Calculated properties

| compound | symmetry | system | functional | energy relative to the unstrained cell [meV/atom] | mean in-plane stress, positive in tension [GPa] |
|---|---|---|---|---|---|
| GaCd$_{2}$CuSe$_{4}$ | I$\bar{4}$, No. 82 | -2.4% (110) biaxial strain | r²SCAN | 8.645 | -2.307 |
| 2H delafossite AlAgO$_{2}$ | - | -0.75% (11$\bar{2}$0) biaxial strain | CHGNet 0.3.0 (machine-learned potential) | 1.098 | -2.134 |